Tl$_3$In$_3$SnBr$_8$ (thallium indium tin bromide) (No. 166) by r2SCAN+rVV10 => electron density of states mass 0.30 m_e, effective density of conduction states at 300 K 4.1e+18 per cm³, distance to the next conduction band 0.14 eV, hole mass 0.43 m_e, hole density of states mass 0.78 m_e, effective density of valence states at 300 K 1.7e+19 per cm³
ScCu$_2$YO$_2$Se$_2$ (No. 99) by r2SCAN => electron density of states mass 2.2 m_e, effective density of conduction states at 300 K 8.4e+19 per cm³, distance to the next conduction band 0.76 eV, hole mass 0.82 m_e, hole density of states mass 3.3 m_e, effective density of valence states at 300 K 1.5e+20 per cm³
Ba$_9$Nb$_2$N$_{12}$ (No. 2) by r2SCAN => electron density of states mass 6.6 m_e, effective density of conduction states at 300 K 4.3e+20 per cm³, distance to the next conduction band 0.01 eV, hole mass 13 m_e, hole density of states mass 9.1 m_e, effective density of valence states at 300 K 6.8e+20 per cm³
MgKHBr$_2$ (No. 123) by r2SCAN => electron density of states mass 0.33 m_e, effective density of conduction states at 300 K 4.8e+18 per cm³, distance to the next conduction band 2.79 eV, hole mass 0.97 m_e, hole density of states mass 0.91 m_e, effective density of valence states at 300 K 2.2e+19 per cm³
NaLi$_3$FeH$_6$ (sodium lithium iron hydride) (No. 166) by r2SCAN => electron density of states mass 2.1 m_e, effective density of conduction states at 300 K 7.9e+19 per cm³, distance to the next conduction band 0.00 eV, hole mass 8.6 m_e, hole density of states mass 13 m_e, effective density of valence states at 300 K 1.1e+21 per cm³
Rb$_2$ZnF$_6$ (rubidium zinc fluoride) (No. 225) by r2SCAN => electron density of states mass 5.2 m_e, effective density of conduction states at 300 K 3e+20 per cm³, distance to the next conduction band of its spin 0.08 eV, hole mass 14 m_e, hole density of states mass 12 m_e, effective density of valence states at 300 K 1e+21 per cm³
Na$_2$YInO$_4$ (sodium yttrium indium oxide) (No. 10) by r2SCAN => electron density of states mass 0.35 m_e, effective density of conduction states at 300 K 5.3e+18 per cm³, distance to the next conduction band 2.57 eV, hole mass 4.2 m_e, hole density of states mass 12 m_e, effective density of valence states at 300 K 1e+21 per cm³
Tl$_2$SeBr$_6$ (No. 87) by r2SCAN+rVV10 => electron density of states mass 1.2 m_e, effective density of conduction states at 300 K 3.2e+19 per cm³, distance to the next conduction band 1.01 eV, hole mass 1.3 m_e, hole density of states mass 4.8 m_e, effective density of valence states at 300 K 2.7e+20 per cm³